CoNiSi4 in Pmmn, (100) surface, 5.6 Å film
functional: DFT-PBEsol
vacuum work function: 4.95 eV

Rh2CoAl in No. 156, (11-20) slab, 6.7 Å film
functional: DFT-HSE06
vacuum work function: 4.40 eV

AuCu3Al2 in No. 141, (001) slab, 17.2 Å film
functional: HSE12s
vacuum work function: 4.51 eV

Sc2ZrPd in P4/mmm, (110) surface, 7.0 Å film
functional: r2SCAN+SOC
vacuum work function: 3.43 eV

SrPt2InSb in No. 11, (010) slab, 9.0 Å film
functional: DFT-PBEsol
vacuum work function: 3.83 eV

AuInSn in No. 216, (110) slab, 11.7 Å film
functional: PBEsol+D3(BJ)
vacuum work function: 4.33 eV

Bi2SbGaTe6, arsenic substitutional on tellurium (site 5 of 6) in a sheet, 1 in 12
functional: r2SCAN+SOC
vacuum work function: 5.24 eV

HfVGa in No. 129, (100) slab, 3.7 Å film
functional: DFT-HSE06
vacuum work function: 3.79 eV

K2AlF6, (10-10) film, about 10 Å thick (on the ordered crystal's own axes)
functional: DFT-HSE06
vacuum work function: 8.61 eV

Mg4CuZn, (100) thin film, about 13 Å thick, with Ca for the outermost Mg
functional: optPBE-vdW
vacuum work function: 3.10 eV

WRu2Zn in No. 225, (110) slab, 8.6 Å film
functional: vdW-DF3-opt1
vacuum work function: 5.01 eV

Y2RuF2 in No. 139, (100) slab, 7.0 Å film
functional: DFT-r2SCAN
remark: doubtful
vacuum work function: 3.27 eV

PdNi6 in No. 166, (11-20) slab, 6.3 Å film
functional: DFT-r2SCAN
vacuum work function: 4.45 eV

SrCo2Ga2 in I4/mmm, (100) surface, 4.1 Å film
functional: DFT-r2SCAN
vacuum work function: 3.29 eV

LaYRhCu, (110) thin film, about 10 Å thick
functional: DFT-HSE06
vacuum work function: 2.74 eV

Hf2ZnSi in P21/m, (010) surface, 9.2 Å film
functional: DFT-r2SCAN
vacuum work function: 4.02 eV

Ca5Mg4Y in No. 123, (110) slab, 8.2 Å film
functional: DFT-r2SCAN
vacuum work function: 3.06 eV

MgLu2Ge2 in No. 127, (100) slab, 7.1 Å film
functional: BEEF-vdW
vacuum work function: 3.46 eV

Ag2CuSn in No. 59, (100) slab, 9.2 Å film
functional: DFT-r2SCAN
vacuum work function: 4.54 eV

Y2Pt2In in P4/mbm, (100) surface, 3.8 Å film
functional: SCAN+rVV10
vacuum work function: 2.90 eV

Sc3BiTe2 in No. 139, (110) slab, 11.7 Å film
functional: DFT-HSE06
vacuum work function: 3.45 eV

CoAg in No. 164, (10-10) slab, 4.7 Å film
functional: r2SCAN+rVV10
vacuum work function: 4.57 eV

GeSbTe3, S substituting for Te (next to 1 Ge and 2 Sb) in a sheet, 4.17% S
functional: HISS
remark: doubtful
vacuum work function: 5.33 eV

Mg3Y2Au4 in No. 164, (0001) slab, 9.5 Å film
functional: DFT-r2SCAN
vacuum work function: 3.62 eV